Calculated properties

We ran r²SCAN + harmonic transition-state theory on I diffusing interstitially in TiAl3 (I4/mmm) (stable site: I in place of Al, Al pushed out, fastest path, close to isotropic, 1 bar partial pressure of I2, dilute, no compound forming) (remark: not checked against measurements; the lowest interstitial has a host atom off its site, which may take a high barrier to reach; a lower, broken-up form of the interstitial isn't counted; the small cell strains the saddle, raising its energy; one saddle of the network is mostly a move of host atoms, with an assumed prefactor; a lower path may have been missed; reaching this path from the most stable site may cost more) and found that its log10 of the permeability in atoms/(m s) (100 °C) is -84.2, its log10 of the permeability in atoms/(m s) (400 °C) is -39.0 and its log10 of the permeability in atoms/(m s) (800 °C) is -18.1.

When a surface O atom (bonded to 3 Hf, and to Sn of the adsorbate; 1.3 Å below the adsorbate-free surface's top heavy atom) beside the adsorbed product of the step O-H* + Sn(NMe2)4 → O-Sn(NMe2)3* + HNMe2 on hydroxylated (-111) surface of monoclinic HfO2 with 2.3 terminal and 2.3 bridging OH groups per nm² (θ = 0.76 nm⁻²) is calculated with r²SCAN ΔSCF on r²SCAN+rVV10 geometries (remark: its lab check passed, but had no case like this; the product may have lower forms), the core-level O 1s binding energy (from the vacuum level of the adsorbate-free surface, calibrated to one measured line) is 534.98 eV, the core-level O 1s binding-energy shift (relative to the substrate's own line) is -0.22 eV, the initial-state part of the O 1s shift (relative to the substrate's own line) is -0.20 eV and the final-state (screening) part of the O 1s shift (relative to the substrate's own line) is -0.02 eV.

When the Al-Si pair (Al(Y)–Si(Y)) in C-type Y2O3 (charge 0, spin 1/2, on the Y site with 6 O at a mean 2.28 Å and the Y site with 6 O at a mean 2.28 Å, about C1 symmetry, nucleus: Si with 4 O at 1.66 to 1.69 Å, part of the defect, 3.81 Å from the atom with the most spin) is calculated with DFT-HSE06 (remark: this charge is never the stable one; the isotropic part lacks core polarization), the principal ²⁹Si hyperfine value (smallest in size) is -17.6 MHz, the principal ²⁹Si hyperfine value (middle in size) is -17.8 MHz and the principal ²⁹Si hyperfine value (largest in size) is -19.7 MHz.

We ran DFT-HSE06 on the Cd-Li pair (Cd(Ga)–Li(i)) in GaN (charge +1, spin 1/2, about Cs symmetry, nucleus: Ga with 4 N at 1.94 Å, 1.94 Å from the atom with the most spin, mean of 2 alike) and found that its quadrupole coupling eQVzz/h of ⁶⁹Ga is 11.2 MHz, its field-gradient asymmetry η is 0.44, its net spin on the atom (in its Voronoi cell) is -0.006 electrons, its net s spin on the atom (in its PAW sphere) is -0.005 electrons, its net p spin on the atom (in its PAW sphere) is -0.009 electrons and its net d spin on the atom (in its PAW sphere) is 0.009 electrons.